Calculations on La on Zr's site next to Ti on Hf's site in HfZrO4 [Pc] (polar orthorhombic phase, Hf and Zr in alternate (001) planes, charge 0, spin 1/2, about C1 symmetry, nucleus: Zr with 7 O at 2.03 to 2.29 Å, 2.17 Å from the atom with the most spin) with HSE06 (remark: a lower, rearranged state exists; the isotropic part is numerically unsure by about 3 MHz; the isotropic part lacks core polarization) yield an a_iso(⁹¹Zr) of 13.2 MHz.